DFT (r2SCAN) predicts that filled skutterudite PrRu4As12 has an ε1 at 633 nm of 20 and an imaginary permittivity ε″ at 633 nm of 16.
DFT (r2SCAN) gives ZrAu4Ga2 (R-3m, rhombohedral) an ε1 at 633 nm of -6.0 and an imaginary permittivity ε″ at 633 nm of 15.
DFT (r2SCAN) predicts that FeAl2B2 (P4/mbm, tetragonal) has an ε1 at 633 nm of 7.7 and an imaginary permittivity ε″ at 633 nm of 15.
DFT (r2SCAN) gives Ba3Pd8Pt (R-3m, rhombohedral) an ε1 at 633 nm of 0.70 and an imaginary permittivity ε″ at 633 nm of 19.
DFT (r2SCAN) predicts that NiPdAl2 (P4/mmm, tetragonal) has an ε1 at 633 nm of -2.1 and an imaginary permittivity ε″ at 633 nm of 4.8.
DFT (r2SCAN) gives Sr4NiGa3 (Pmm2, orthorhombic) an ε1 at 633 nm of -3.6 and an imaginary permittivity ε″ at 633 nm of 11.
DFT (r2SCAN) gives La2FePtN (P4/mmm, tetragonal) an ε1 at 633 nm of 2.5 and an imaginary permittivity ε″ at 633 nm of 14.
DFT (r2SCAN) gives YRu2Zn2C (P4/mmm, tetragonal) an ε1 at 633 nm of 2.7 and an imaginary permittivity ε″ at 633 nm of 18.
DFT (r2SCAN) gives SrAl2SnSi (P3m1, trigonal) an ε1 at 633 nm of 20 and an imaginary permittivity ε″ at 633 nm of 12.
DFT (r2SCAN) predicts that LaCuSb (P-6m2, hexagonal) has an ε1 at 633 nm of 2.2 and an imaginary permittivity ε″ at 633 nm of 15.
DFT (r2SCAN) gives Ca5Pt2Ga (I4/mcm, tetragonal) an ε1 at 633 nm of -5.7 and an imaginary permittivity ε″ at 633 nm of 15.
DFT (r2SCAN) gives Ba2Pt3ZnSi4 (P-4m2, tetragonal) an ε1 at 633 nm of -5.4 and an imaginary permittivity ε″ at 633 nm of 16.
DFT (r2SCAN) gives Sr2Au7Ga (P-4m2, tetragonal) an ε1 at 633 nm of -9.7 and an imaginary permittivity ε″ at 633 nm of 10.
r2SCAN+rVV10 gives Ag2AlTeSe4 (P1, triclinic) an ε1 at 633 nm of 11 and an imaginary permittivity ε″ at 633 nm of 5.3.
DFT (r2SCAN) predicts that SrMg2Ag3 (P6/mmm, hexagonal) has an ε1 at 633 nm of -15 and an imaginary permittivity ε″ at 633 nm of 4.4.
DFT (r2SCAN) gives LaAu2In4 (Pnma, orthorhombic) an ε1 at 633 nm of -5.3 and an imaginary permittivity ε″ at 633 nm of 30.
r2SCAN+rVV10 gives RbTh2Se6 (Immm, orthorhombic) an ε1 at 633 nm of 3.5 and an imaginary permittivity ε″ at 633 nm of 1.7.
DFT (r2SCAN) predicts that TmRh3B (Pm-3m) has an ε1 at 633 nm of 14 and an imaginary permittivity ε″ at 633 nm of 27.
DFT (r2SCAN) gives Sc3Ag2Ga (P4/mmm, tetragonal) an ε1 at 633 nm of -3.7 and an imaginary permittivity ε″ at 633 nm of 13.
DFT (r2SCAN) gives Sc4CON2 (I4/mmm) an ε1 at 633 nm of 8.4 and an imaginary permittivity ε″ at 633 nm of 6.2.
DFT (r2SCAN) gives Ba4Pd2O (I4/mmm) an ε1 at 633 nm of 6.2 and an imaginary permittivity ε″ at 633 nm of 10.
DFT (r2SCAN) predicts that Ca2AuZn (P21/m) has an ε1 at 633 nm of -10 and an imaginary permittivity ε″ at 633 nm of 7.2.
DFT (r2SCAN) predicts that SrPd4Sn2 (I4/mcm, tetragonal) has an ε1 at 633 nm of -5.6 and an imaginary permittivity ε″ at 633 nm of 11.
DFT (r2SCAN) predicts that Ta3Ga7 (C2/m, monoclinic) has an ε1 at 633 nm of 5.2 and an imaginary permittivity ε″ at 633 nm of 23.